{"compound": "CaZrPb₂O₆", "space_group": "F-43m", "method": "PBEsol", "electron band mass [m₀]": 0.34}
{"compound": "Y₂Si₂O₇", "space_group": "P2₁/m", "method": "EV93", "electron band mass [m₀]": 0.55}
{"compound": "C₁₂H₁₆CdN₂O₈", "space_group": "C2/m", "system": "at 3 GPa", "method": "rVV10", "electron band mass [m₀]": 1.64}
{"compound": "ScInAlN₃", "space_group": "P3m1", "method": "LDA", "electron band mass [m₀]": 0.26}
{"compound": "YInTi₂O₇", "space_group": "Imma", "method": "PBEsol", "electron band mass [m₀]": 0.39}
{"compound": "naphthalene (C₁₀H₈)", "system": "at 0.5 GPa", "method": "LDA", "electron band mass [m₀]": 3.42}
{"compound": "NaScSSe", "space_group": "R3m", "method": "optB88-vdW", "electron band mass [m₀]": 0.71}
{"compound": "RbBaCl3", "space_group": "P4/mbm", "method": "vdW-DF-cx", "electron band mass [m₀]": 0.44}
{"compound": "SrMg₂P₂O₈", "space_group": "R-3", "method": "mBEEF", "electron band mass [m₀]": 0.46}
{"compound": "ZnAsP", "space_group": "I2₁2₁2₁", "method": "PBEsol", "electron band mass [m₀]": 0.21}
{"compound": "CO₂ phase I", "system": "at 0.5 GPa", "method": "v2-sregTM", "electron band mass [m₀]": 0.71}
{"compound": "TlNbO₄", "space_group": "P2/c", "system": "on the lattice of InNbO4", "method": "vdW-DF2", "electron band mass [m₀]": 0.86}
{"compound": "As₂S₂Se", "space_group": "R-3m", "system": "+1.5% biaxial strain in the (0001) plane", "method": "r2SCAN+D3(BJ)", "electron band mass [m₀]": 0.18}
{"compound": "C₁₂H₁₄N₄O₆Hg", "space_group": "P-1", "system": "on the lattice of C12H14N4O6Zn", "method": "HSE06+D3(BJ)", "electron band mass [m₀]": 1.65}
{"compound": "Rb3RhH6", "space_group": "Fm-3m", "method": "AM05", "electron band mass [m₀]": 0.52}
{"compound": "monoclinic Ba₂BiTaO₆", "system": "+3% biaxial strain in the (010) plane", "method": "HSE06", "electron band mass [m₀]": 0.51}
{"compound": "PbZn2O3", "space_group": "Immm", "method": "PBEsol", "electron band mass [m₀]": 0.92}
{"compound": "C6Cl4O2", "space_group": "P21/c", "system": "+1.5% biaxial strain in the (001) plane", "method": "r2SCAN+D3(BJ)", "remark": "doubtful", "electron band mass [m₀]": 3.98}
{"compound": "Cs₂SiF₆", "space_group": "Fm-3m", "method": "r2SCAN", "electron band mass [m₀]": 0.52}
{"compound": "CF₄ phase II", "system": "at 3 GPa", "method": "rVV10", "electron band mass [m₀]": 0.65}
{"compound": "Sn3Br4I2", "space_group": "P-3m1", "system": "-1% biaxial strain in the (0001) plane", "method": "r2SCAN+rVV10", "electron band mass [m₀]": 0.51}
{"compound": "NiSiS", "space_group": "Pca2₁", "system": "on the lattice of PtSiS", "method": "r2SCAN", "electron band mass [m₀]": 0.24}
{"compound": "Y₆ScAlN₈", "space_group": "P2/m", "method": "r2SCAN-L", "remark": "doubtful", "electron band mass [m₀]": 0.24}
{"compound": "KNaSr2Cl6", "space_group": "R3", "system": "-0.8% biaxial strain in the (10-10) plane", "method": "LDA", "electron band mass [m₀]": 0.42}
{"compound": "K4Li2AlGaP4", "space_group": "I222", "system": "+1.5% biaxial strain in the (001) plane, other dimensions held", "method": "r2SCAN", "electron band mass [m₀]": 0.65}
{"compound": "CH₄N₂S", "space_group": "P2₁/c", "method": "r2SCAN+D4", "electron band mass [m₀]": 1.08}
{"compound": "Cd₂Mg₆S₅Te₃", "space_group": "P3m1", "method": "r2SCAN+rVV10", "electron band mass [m₀]": 0.28}
{"compound": "Nb3TeCl7", "space_group": "P3m1", "method": "rev-vdW-DF2", "electron band mass [m₀]": 1.86}
{"compound": "Cs3TlF4", "space_group": "R3m", "method": "PBEsol", "electron band mass [m₀]": 0.61}
{"compound": "ZnGe2O5", "space_group": "C2/c", "method": "r2SCAN", "electron band mass [m₀]": 0.28}
{"compound": "B-Ta₂O₅", "method": "LAK", "remark": "doubtful", "electron band mass [m₀]": 2.31}
{"compound": "Tl2NbO3F", "space_group": "I4mm", "system": "-0.5% uniaxial strain along [100]", "method": "r2SCAN", "remark": "doubtful", "electron band mass [m₀]": 0.48}